HSE06 on r2SCAN geometries predicts that an O atom (bonded to 2 Ga and 1 Zn; 3.03 Å from the defect) at interstitial H (charge +1; as a hydroxyl; nearest metals Ga at 2.4 Å, Ga at 2.6 Å, In at 2.6 Å, Ga at 2.8 Å and Ga at 2.9 Å) in amorphous In-Ga-Zn-O (In:Ga:Zn = 1:4:1) (remark: such values missed their lab check; a learned potential made the glass; includes a lasting rearrangement of the glass; the sign means little, as η is near 1) has a quadrupole coupling C_Q of ¹⁷O of 4.53 MHz. HSE06 on r2SCAN geometries predicts that an O atom (bonded to 3 Ga at 1.86 to 1.93 Å) in amorphous In-Ga-Zn oxide (In:Ga:Zn = 3:1:2) (defect-free, quenched sample 3) (remark: such values missed their lab check; a learned potential made the glass) has a quadrupole coupling C_Q of ¹⁷O of 6.35 MHz. LAK on r2SCAN geometries gives an O atom (bonded to 2 Ga and 1 Zn; 3.56 Å from the defect) at interstitial H (charge -1; as H on metal; nearest metals Zn at 1.7 Å, In at 1.9 Å, Zn at 2.6 Å, Ga at 2.8 Å and Ga at 3.0 Å) in amorphous InGaZnO4 (cooled at 270 K/ps) (remark: such values missed their lab check; a learned potential made the glass; usually not the lowest form at this charge) a quadrupole coupling C_Q of ¹⁷O of 5.50 MHz. HSE06 on r2SCAN geometries predicts that an O atom (bonded to 1 In, 1 Ga and 2 Zn; 3.56 Å from the defect) at interstitial H (charge +1; as a hydroxyl; nearest metals Ga at 2.4 Å, Zn at 2.8 Å, In at 2.8 Å, In at 3.4 Å and In at 3.5 Å) in amorphous In-Ga-Zn-O (In:Ga:Zn = 2:3:1) (remark: such values missed their lab check; a learned potential made the glass) has a quadrupole coupling C_Q of ¹⁷O of -4.48 MHz. LAK on r2SCAN geometries predicts that an O atom (bonded to 2 Ga and 1 Zn; 3.54 Å from the defect) at an O vacancy holding one H (charge +1; as H on metal; the missing O was bonded to 3 Ga; nearest metals Ga at 1.7 Å, Ga at 2.0 Å, Ga at 2.2 Å, Ga at 3.5 Å and Ga at 3.5 Å) in amorphous In-Ga-Zn oxide (In:Ga:Zn = 1:3:2) (remark: such values missed their lab check; a learned potential made the glass; the sign means little, as η is near 1) has a quadrupole coupling C_Q of ¹⁷O of -4.30 MHz. LAK on r2SCAN geometries gives an O atom (bonded to 1 In and 2 Ga; 3.76 Å from the defect) at an O vacancy holding two H (charge +2; as one H on metal and a hydroxyl; the missing O was bonded to 4 In; nearest metals In at 2.0 Å, In at 2.3 Å, In at 2.4 Å, In at 2.7 Å and In at 3.6 Å) in amorphous In-Ga-Zn-O (In:Ga:Zn = 2:1:1) (remark: such values missed their lab check; a learned potential made the glass) a quadrupole coupling C_Q of ¹⁷O of 3.72 MHz. r2SCAN gives an O atom (bonded to 1 In and 3 Zn; 3.20 Å from the defect) at an O vacancy holding one H (charge -1; as H on metal; the missing O was bonded to 1 In and 2 Zn; nearest metals Zn at 1.8 Å, Zn at 2.0 Å, In at 2.2 Å, In at 3.2 Å and Zn at 3.3 Å) in amorphous In-Zn oxide (In:Zn = 1:2) (remark: such values missed their lab check; a learned potential made the glass; it may ionize in a larger cell; metals trap two of the electrons, and in HSE06 such forms are almost never as stable as charge +1) a quadrupole coupling C_Q of ¹⁷O of -1.46 MHz and a field-gradient asymmetry η of 0.58. HSE06 on r2SCAN geometries predicts that an O atom (bonded to 3 In; 3.94 Å from the defect) at interstitial H (charge +1; as a hydroxyl; nearest metals Ga at 2.4 Å, In at 2.4 Å, In at 2.7 Å, Zn at 2.8 Å and Zn at 3.0 Å) in amorphous In-Ga-Zn oxide (In:Ga:Zn = 2:1:2) (remark: such values missed their lab check; a learned potential made the glass) has a quadrupole coupling C_Q of ¹⁷O of 5.35 MHz. LAK on r2SCAN geometries predicts that an O atom (bonded to 1 In and 2 Zn; 3.20 Å from the defect) at interstitial H (charge +1; as a hydroxyl; nearest metals In at 2.6 Å, In at 2.7 Å, In at 2.8 Å, Ga at 2.8 Å and In at 3.0 Å) in amorphous In-Ga-Zn oxide (In:Ga:Zn = 3:1:1) (remark: such values missed their lab check; a learned potential made the glass; the sign means little, as η is near 1) has a quadrupole coupling C_Q of ¹⁷O of 4.13 MHz. LAK on r2SCAN geometries gives an O atom (bonded to 2 In and 1 Ga; 3.56 Å from the defect) at an O vacancy holding one H (charge -1; as H on metal; the missing O was bonded to 1 In and 2 Ga; nearest metals Ga at 1.9 Å, Ga at 2.0 Å, In at 2.2 Å, In at 3.1 Å and Ga at 3.2 Å) in amorphous In-Ga oxide (In:Ga = 1:1) (remark: such values missed their lab check; a learned potential made the glass; it may ionize in a larger cell; metals trap two of the electrons, and in HSE06 such forms are almost never as stable as charge +1) a quadrupole coupling C_Q of ¹⁷O of -2.50 MHz. r2SCAN with semicore states gives an O atom (bonded to 4 In at 2.13 to 2.18 Å) in amorphous oxide of In and Ga in the atomic ratio 3:1 (quenched sample no. 1, free of defects) (remark: such values missed their lab check; a learned potential made the glass; the sign means little, as η is near 1) a quadrupole coupling C_Q of ¹⁷O of -2.05 MHz. HSE06 on r2SCAN geometries gives an O atom (bonded to 1 In, 1 Ga and 2 Zn; 2.98 Å from the defect) at interstitial H (charge -1; as H on metal; nearest metals Ga at 1.6 Å, Zn at 2.1 Å, Zn at 3.0 Å, In at 3.2 Å and Zn at 3.3 Å) in amorphous In-Ga-Zn-O (In:Ga:Zn = 1:1:2) (remark: such values missed their lab check; a learned potential made the glass; usually not the lowest form at this charge; includes a lasting rearrangement of the glass) a quadrupole coupling C_Q of ¹⁷O of 2.53 MHz. r2SCAN gives an O atom (of a hydroxyl; neighbours In at 2.24 Å (which has 5 O), In at 2.25 Å (6 O), In at 2.37 Å (6 O); H at 0.993 Å; 0.99 Å from the defect) at interstitial H (charge -1; as a hydroxyl; nearest metals In at 2.6 Å, In at 2.8 Å, In at 2.9 Å, Ga at 3.0 Å and In at 3.1 Å) in amorphous In-Ga-Zn-O (In:Ga:Zn = 2:2:1) (remark: such values missed their lab check; a learned potential made the glass; the structure isn't a minimum in HSE06; metals trap two of the electrons, and in HSE06 such forms are almost never as stable as charge +1; includes a lasting rearrangement of the glass; the sign means little, as η is near 1) a quadrupole coupling C_Q of ¹⁷O of 5.30 MHz and a field-gradient asymmetry η of 0.89. r2SCAN predicts that an O atom (bonded to 3 Ga at 1.86 to 1.92 Å) in amorphous oxide of Ga and Zn in the atomic ratio 2:1 (quenched sample no. 2, free of defects) (remark: such values missed their lab check; a learned potential made the glass) has a quadrupole coupling C_Q of ¹⁷O of 5.22 MHz and a field-gradient asymmetry η of 0.60. LAK on r2SCAN geometries gives an O atom (bonded to 3 In and 1 Zn; 3.79 Å from the defect) at interstitial H (charge +1; as a hydroxyl; nearest metals Zn at 2.4 Å, In at 2.5 Å, In at 2.6 Å, In at 2.7 Å and In at 2.7 Å) in amorphous In-Ga-Zn-O (In:Ga:Zn = 4:1:1) (remark: such values missed their lab check; a learned potential made the glass) a quadrupole coupling C_Q of ¹⁷O of 1.32 MHz. HSE06 on r2SCAN geometries predicts that an O atom (bonded to 3 In and 1 Zn at 2.00 to 2.28 Å) in amorphous In-Zn oxide (In:Zn = 2:1) (defect-free, quenched sample 1) (remark: such values missed their lab check; a learned potential made the glass) has a quadrupole coupling C_Q of ¹⁷O of 1.59 MHz. r2SCAN gives an O atom (bonded to 1 Ga and 2 Zn; 3.35 Å from the defect) at interstitial H (charge -1; as a hydroxyl; nearest metals Zn at 2.5 Å, Zn at 2.7 Å, Zn at 2.8 Å, Ga at 2.9 Å and Ga at 3.0 Å) in amorphous oxide of Ga and Zn in the atomic ratio 1:2 (remark: such values missed their lab check; a learned potential made the glass; it may ionize in a larger cell; metals trap two of the electrons, and in HSE06 such forms are almost never as stable as charge +1) a quadrupole coupling C_Q of ¹⁷O of 5.08 MHz and a field-gradient asymmetry η of 0.04. LAK on r2SCAN geometries gives an O atom (bonded to 2 In and 1 Ga; 3.09 Å from the defect) at an O vacancy (charge 0; the missing O was bonded to 1 In and 2 Ga; nearest metals Ga at 1.6 Å, Ga at 1.8 Å, In at 2.2 Å, Ga at 3.2 Å and Ga at 3.5 Å) in amorphous In-Ga oxide (In:Ga = 1:2) (remark: such values missed their lab check; a learned potential made the glass) a quadrupole coupling C_Q of ¹⁷O of 4.96 MHz. LAK on r2SCAN geometries gives an O atom (bonded to 2 In, 1 Ga and 1 Zn; 2.82 Å from the defect) at interstitial H (charge -1; as a hydroxyl; nearest metals Zn at 2.4 Å, Zn at 2.7 Å, In at 2.7 Å, In at 2.7 Å and In at 2.8 Å) in amorphous In-Ga-Zn-O (In:Ga:Zn = 1:3:6) (remark: such values missed their lab check; a learned potential made the glass; metals trap two of the electrons, and in HSE06 such forms are almost never as stable as charge +1; includes a lasting rearrangement of the glass) a quadrupole coupling C_Q of ¹⁷O of -2.06 MHz. HSE06 on r2SCAN geometries gives an O atom (neighbours Zn at 1.94 Å (which has 4 O), Zn at 1.96 Å (3 O), Zn at 2.16 Å (5 O), In at 2.27 Å (6 O); 2.52 Å from the defect) at an O vacancy (charge +2; the missing O was bonded to 1 In and 3 Zn; nearest metals Zn at 2.1 Å, In at 2.2 Å, Zn at 2.3 Å, Zn at 2.4 Å and In at 3.4 Å) in amorphous oxide of In and Zn in the atomic ratio 1:3 (remark: such values missed their lab check; a learned potential made the glass; includes a lasting rearrangement of the glass) a quadrupole coupling C_Q of ¹⁷O of 3.73 MHz and a field-gradient asymmetry η of 0.59. r2SCAN with semicore states gives an O atom (bonded to 3 In and 1 Ga at 1.85 to 2.41 Å) in amorphous In-Ga-Zn-O (In:Ga:Zn = 5:1:3) (quenched sample no. 4, free of defects) (remark: such values missed their lab check; a learned potential made the glass) a quadrupole coupling C_Q of ¹⁷O of -2.72 MHz. r2SCAN with semicore states gives an O atom (bonded to 4 Zn at 1.95 to 2.01 Å) in amorphous In-Ga-Zn-O (In:Ga:Zn = 1:1:4) (quenched sample no. 1, free of defects) (remark: such values missed their lab check; a learned potential made the glass; the sign means little, as η is near 1) a quadrupole coupling C_Q of ¹⁷O of 2.45 MHz. r2SCAN gives an O atom (bonded to 2 In and 1 Zn; 2.88 Å from the defect) at interstitial H (charge -1; as a hydroxyl; nearest metals Zn at 2.6 Å, In at 2.6 Å, In at 2.7 Å, Ga at 2.8 Å and Ga at 3.1 Å) in amorphous In-Ga-Zn oxide (In:Ga:Zn = 4:2:3) (remark: such values missed their lab check; a learned potential made the glass; it may ionize in a larger cell; metals trap two of the electrons, and in HSE06 such forms are almost never as stable as charge +1) a quadrupole coupling C_Q of ¹⁷O of 5.44 MHz and a field-gradient asymmetry η of 0.53. HSE06 on r2SCAN geometries predicts that an O atom (bonded to 1 Ga and 2 Zn; 2.68 Å from the defect) at an O vacancy holding one H (charge +1; as H on metal; the missing O was bonded to 1 In, 1 Ga and 1 Zn; nearest metals Ga at 1.8 Å, In at 2.1 Å, Zn at 2.5 Å, Ga at 2.8 Å and Zn at 3.4 Å) in amorphous In-Ga-Zn-O (In:Ga:Zn = 1:2:1) (remark: such values missed their lab check; a learned potential made the glass) has a quadrupole coupling C_Q of ¹⁷O of 5.63 MHz.